DFT results

Q: What does r2SCAN+rVV10 give for CO2 (carbon dioxide) (P4_2/mnm) (pressure: 2 GPa) (remark: doubtful)?
A: The hole effective mass m_h* harmonically averaged over directions is 2.201 m_0.

Q: What does PBEsol give for InGaAlSb3 (Cm)?
A: The incompressibility is 49 GPa.

Task: estimate the optB88-vdW result for Cd2YPt (Cmcm).
Answer: mean density of states in a window of roughly ±0.2 eV centred on E_F 0.456 states/eV per atom

Task: estimate the PET-OMAD-S (machine-learned potential) result for TiNb2Mo4 (R3m) (remark: without LO-TO splitting).
Answer: ω_max(Γ) 236 cm^-1

Q: What does PBEsol give for CrPt4Ni3 (I4/mmm) (under uniaxial strain of -3.6% in the [001] direction, other dimensions fixed)?
A: The mean density of states in a window of roughly ±0.2 eV centred on E_F is 1.453 states/eV per atom, the spin polarization near E_F is 5.26 %, the largest atomic spin magnetic moment is 1.998 Bohr magnetons, the MAE per atom (> 0 for easy axis) is -0.214 meV/atom, the K_MCA (> 0 for an easy axis) is -2.747 MJ/m³ and the orbital moment m_orb of the most strongly magnetic element is 0.067 Bohr magnetons.

Q: What does SevenNet-0 (machine-learned potential) give for W2Ru7Ir (P3m1)?
A: The incompressibility is 293 GPa.

Task: estimate the r2SCAN+SOC result for EuCuSF (P4/nmm).
Answer: theoretical VBM–CBM gap 0.20 eV

Q: What does PBEsol give for L12 PtNi3 (Pm-3m) (under uniaxial strain of +3% in the [110] direction, other dimensions fixed)?
A: The avg. NN distance r_NN is 2.545 Å, the smallest first-neighbour distance of nickel is 2.545 Å and the maximum distance from Ni to its first-shell neighbors is 2.621 Å.

Task: estimate the r²SCAN result for Ca2AlCrF10 (P-1).
Answer: net magnetization 0.21 Bohr magnetons per atom

Task: estimate the HSE06 result for Ag2CdSiSe3Te (Cm) (pressure: 0.5 GPa).
Answer: atomic volume 27.0 Å³/atom

Task: estimate the HSE06 result for AgLi2AsTe4 (I-42m).
Answer: theoretical direct band gap 1.020 eV

Q: What does r2SCANh give for W3Se3S2Te (Cm) (applied [100]–[010] shear of +2.25%)?
A: The theoretical direct band gap is 1.846 eV and the median optical transition energy is 4.992 eV.

Task: estimate the HSE06 result for Lu2S3 (lutetium sulfide) (Pnma) (-1% [001] uniaxial strain).
Answer: theoretical direct band gap 1.508 eV

Task: estimate the PET-OMat-S (machine-learned potential) result for Co9InSn2 (P4/mmm).
Answer: softest optical mode frequency at q = 0 (negative if unstable) 46.94 cm^-1

Q: What does r²SCAN give for RhCo6Al (P-6m2)?
A: The calculated density is 8.759 g cm⁻³, the avg. NN distance r_NN is 2.498 Å, the unit-cell parameter a is 5.071 Å, the lattice parameter c is 4.115 Å and the average Al-site bond length (12 nearest neighbors) is 2.537 Å.

Task: estimate the HSE12s result for C8H6N2S6 (P2_1/c) (pressure: 0.5 GPa).
Answer: theoretical direct band gap 1.337 eV